Simulation summary

| compound | space group | system | method | remark | result |
|---|---|---|---|---|---|
| monoclinic ordered Mg₀.₅Hg₀.₅Se | No. 8 | evaluated at temperature T = 300 K | r2SCAN+rVV10 | - | lattice thermal conductivity 0.77 W/(m K); lattice thermal conductivity without isotope scattering 0.78 W/(m K); κ_L at 100 nm grain size 0.63 W/(m K); lattice thermal diffusivity (D_lat) 0.54 mm²/s; heat capacity at constant volume (C_v) 1.43 MJ/(m³ K); mode-heat-capacity-weighted average anharmonic linewidth as a percentage of frequency 6.0 |
| tetragonal AgZn₂BO₄ | No. 121 | evaluated at temperature T = 300 K | DFT (r2SCAN) | - | κ_lat (a axis) 7.3 W/(m K); b-axis lattice thermal conductivity 7.3 W/(m K); lattice thermal conductivity along [001] 5.3 W/(m K) |
| BiGaCr2S6 | P21/m | at 600 K | DFT (r2SCAN) | - | lattice thermal conductivity 3.0 W/(m K); lattice thermal conductivity without isotope scattering 3.1 W/(m K); κ_L at 100 nm grain size 2.4 W/(m K); lattice thermal diffusivity (D_lat) 1.6 mm²/s; heat capacity at constant volume (C_v) 1.95 MJ/(m³ K); mode-heat-capacity-weighted average anharmonic linewidth as a percentage of frequency 2.0 |
| tetragonal yttrium thiophosphate (YPS₄) | No. 142 | evaluated at temperature T = 600 K | DFT (r2SCAN) | - | lattice thermal conductivity 0.97 W/(m K); lattice thermal conductivity without isotope scattering 0.97 W/(m K); κ_L at 100 nm grain size 0.80 W/(m K); lattice thermal diffusivity (D_lat) 0.56 mm²/s; heat capacity at constant volume (C_v) 1.73 MJ/(m³ K); mode-heat-capacity-weighted average anharmonic linewidth as a percentage of frequency 6.8 |
| monoclinic NaLaCoWO₆ | No. 4 | evaluated at temperature T = 600 K | r2SCAN+U | - | lattice thermal conductivity 1.8 W/(m K); lattice thermal conductivity without isotope scattering 1.8 W/(m K); κ_L at 100 nm grain size 1.6 W/(m K); lattice thermal diffusivity (D_lat) 0.57 mm²/s; heat capacity at constant volume (C_v) 3.20 MJ/(m³ K); mode-heat-capacity-weighted average anharmonic linewidth as a percentage of frequency 7.1 |
| trigonal MgGeTeO₆ | No. 163 | evaluated at temperature T = 600 K | DFT (r2SCAN) | - | κ_lat (a axis) 6.8 W/(m K); b-axis lattice thermal conductivity 6.8 W/(m K); lattice thermal conductivity along [001] 3.1 W/(m K) |
| rhombohedral magnesium orthovanadate (Mg₃V₂O₈) | No. 166 | evaluated at temperature T = 600 K | DFT (r2SCAN) | - | κ_lat (a axis) 4.5 W/(m K); b-axis lattice thermal conductivity 4.5 W/(m K); lattice thermal conductivity along [001] 5.0 W/(m K) |
| monoclinic bismuth diselenide (BiSe₂) | No. 12 | evaluated at temperature T = 600 K | r2SCAN+rVV10 | - | lattice thermal conductivity 0.79 W/(m K); lattice thermal conductivity without isotope scattering 0.79 W/(m K); κ_L at 100 nm grain size 0.66 W/(m K); lattice thermal diffusivity (D_lat) 0.54 mm²/s; heat capacity at constant volume (C_v) 1.47 MJ/(m³ K); mode-heat-capacity-weighted average anharmonic linewidth as a percentage of frequency 7.8 |
| orthorhombic K₅AuO₂I₂ | No. 55 | evaluated at temperature T = 300 K | r2SCAN+rVV10 | - | κ_lat (a axis) 0.99 W/(m K); b-axis lattice thermal conductivity 1.1 W/(m K); lattice thermal conductivity along [001] 1.1 W/(m K) |
| trigonal NiGa₂Se₄ | No. 164 | evaluated at temperature T = 300 K | r2SCAN+rVV10 | - | lattice thermal conductivity 10 W/(m K); lattice thermal conductivity without isotope scattering 11 W/(m K); κ_L at 100 nm grain size 5.9 W/(m K); lattice thermal diffusivity (D_lat) 5.9 mm²/s; heat capacity at constant volume (C_v) 1.73 MJ/(m³ K); mode-heat-capacity-weighted average anharmonic linewidth as a percentage of frequency 0.92 |
| orthorhombic Ca₃MoN₄ | No. 31 | evaluated at temperature T = 300 K | DFT (r2SCAN) | - | lattice thermal conductivity 10 W/(m K); lattice thermal conductivity without isotope scattering 10 W/(m K); κ_L at 100 nm grain size 6.3 W/(m K); lattice thermal diffusivity (D_lat) 5.2 mm²/s; heat capacity at constant volume (C_v) 1.94 MJ/(m³ K); mode-heat-capacity-weighted average anharmonic linewidth as a percentage of frequency 1.6 |
| rhombohedral Ba₃LaInSe₆ | No. 167 | evaluated at temperature T = 300 K | r2SCAN+rVV10 | - | lattice thermal conductivity 1.3 W/(m K); lattice thermal conductivity without isotope scattering 1.3 W/(m K); κ_L at 100 nm grain size 1.0 W/(m K); lattice thermal diffusivity (D_lat) 0.97 mm²/s; heat capacity at constant volume (C_v) 1.32 MJ/(m³ K); mode-heat-capacity-weighted average anharmonic linewidth as a percentage of frequency 2.2 |
| Ca2MnGaS5 | Cmc21 | at 300 K | DFT (r2SCAN) | - | lattice thermal conductivity 2.4 W/(m K); lattice thermal conductivity without isotope scattering 2.5 W/(m K); κ_L at 100 nm grain size 2.0 W/(m K); lattice thermal diffusivity (D_lat) 1.3 mm²/s; heat capacity at constant volume (C_v) 1.81 MJ/(m³ K); mode-heat-capacity-weighted average anharmonic linewidth as a percentage of frequency 2.1 |
| Ba4Y2Cu6O13 | Pmmm | at 300 K | DFT (r2SCAN) | metallic, and in good metals electrons carry most of the heat; the lattice part leaves out scattering by electrons, so may be too high | lattice thermal conductivity 2.6 W/(m K); lattice thermal conductivity without isotope scattering 2.7 W/(m K); κ_L at 100 nm grain size 2.3 W/(m K); lattice thermal diffusivity (D_lat) 1.0 mm²/s; heat capacity at constant volume (C_v) 2.54 MJ/(m³ K); mode-heat-capacity-weighted average anharmonic linewidth as a percentage of frequency 4.2 |
| tetragonal MgInAlO₄ | No. 91 | evaluated at temperature T = 600 K | DFT (r2SCAN) | - | lattice thermal conductivity 8.6 W/(m K); lattice thermal conductivity without isotope scattering 8.7 W/(m K); κ_L at 100 nm grain size 5.7 W/(m K); lattice thermal diffusivity (D_lat) 2.5 mm²/s; heat capacity at constant volume (C_v) 3.50 MJ/(m³ K); mode-heat-capacity-weighted average anharmonic linewidth as a percentage of frequency 2.6 |
| tetragonal FeIn₂O₄ | No. 141 | evaluated at temperature T = 300 K | r2SCAN+U | - | κ_lat (a axis) 10 W/(m K); b-axis lattice thermal conductivity 10 W/(m K); lattice thermal conductivity along [001] 11 W/(m K) |